Computed values

| Formula | Space group | Theory | Result |
|---|---|---|---|
| Sr4Ag3Sn | Pmm2 | r2SCAN | formation energy -0.39 eV/atom |
| La$_{6}$In$_{2}$CN | Fm$\bar{3}$m, no. 225 | r2SCAN | formation energy -0.75 eV/atom |
| AgSn$_{2}$ | I4/mcm, no. 140 | r2SCAN | states at the Fermi level 0.39 per eV per atom |
| Li$_{2}$IrF$_{6}$ | P4$_{2}$/mnm, no. 136 | r2SCAN | field gradient Vzz (Li) -0.041 ×10²¹ V/m²; field gradient's asymmetry (Li) 0.24; quadrupole coupling size (Li) 0.040 MHz; highest NQR line (Li) 0.020 MHz |
| Y$_{3}$Pd$_{13}$B$_{2}$ | P6/mmm, no. 191 | r2SCAN | mean interband ε2 from 800 to 2500 nm 42 |
| BaCu$_{4}$P$_{10}$ | R3m, no. 160 | HSE06 | theoretical band gap 0.70 eV |
| Rb$_{3}$Ac$_{2}$BiSe$_{6}$ | C2/m, no. 12 | r²SCAN shifted to the HSE06 gap+SOC | refractive index at 589 nm (perpendicular to the ab plane) 2.54; refractive index at 589 nm (along b) 2.77; refractive index at 589 nm (along a) 2.77 |
| Mg$_{8}$InBi$_{6}$ | R$\bar{3}$, no. 148 | r²SCAN+rVV10 | unscreened plasma energy of free electrons 1.91 eV; least unscreened plasma energy over polarisations 1.47 eV; lowest plasmon 12.80 eV; sunlight absorbed by an opaque piece 54 %; daylight through a 10 nm film 18 %; width of hyperbolic range 0.00 eV |
| GdYbV$_{2}$O$_{8}$ | I$\bar{4}$m2, no. 119 | r2SCAN | electron density of states mass 28 m_e; effective density of conduction states at 300 K 3.7e+21 per cm³; distance to the next conduction band of its spin 2.32 eV; hole mass 28 m_e; hole density of states mass 19 m_e; effective density of valence states at 300 K 2.1e+21 per cm³ |
| CaPaWO$_{6}$ | P$\bar{3}$1c, no. 163 | HSE06 | theoretical least direct gap 1.24 eV |
| SrLa$_{2}$Mn$_{2}$O$_{7}$ | I4/mmm, no. 139 | r²SCAN+U | colour CIELAB (L*) 37; colour CIELAB (a*) 12; colour CIELAB (b*) 2; colour CIELAB (C*) 12 |
| MgNiGe$_{2}$O$_{6}$ | C2/c, no. 15 | r²SCAN+U | elastic constant (C44) 57.6 GPa; elastic constant (C55) 59.2 GPa; elastic constant (C66) 61.3 GPa; elastic constant (C15) 30.2 GPa; elastic constant (C25) -1.3 GPa; elastic constant (C35) -2.1 GPa |
| ZnGaF$_{6}$ | R$\bar{3}$, no. 148 | r2SCAN | net magnetic moment 0.12 μB/atom |
| LaNiCuZn | R3m, no. 160 | r2SCAN | volume 18.6 Å³/atom |
| Y$_{2}$Rh$_{2}$O$_{7}$ | Fd$\bar{3}$m, no. 227 | r2SCAN | permittivity at 633 nm (ε1) 5.7; permittivity at 633 nm (ε2) 0.37 |
| EuPdSi | P2$_{1}$3, no. 198 | r2SCAN | formation energy -0.85 eV/atom |